Calculated properties

| Formula | System | Functional | Remark | ²H NMR quadrupolar coupling parameter C_Q [MHz] | EFG tensor asymmetry |
|---|---|---|---|---|---|
| non-crystalline InGaZnO₄ formed by cooling at 270 kelvin per picosecond | H atom (neighbours Zn at 1.66 Å (which has 3 O), Ga at 1.72 Å (4 O); nearest O at 2.44 and 2.50 Å) at an O vacancy holding one H (charge -1; as H on metal; the missing O was bonded to 1 In, 1 Ga and 1 Zn; nearest metals Zn at 1.5 Å, Ga at 2.0 Å, In at 2.8 Å, In at 3.2 Å and Ga at 3.3 Å) | r²SCAN | such values missed their lab check, which had only other elements; a learned potential made the glass; it may ionize in a larger cell; metals trap two of the electrons, and in HSE06 such forms are almost never as stable as charge +1 | 0.085 | 0.12 |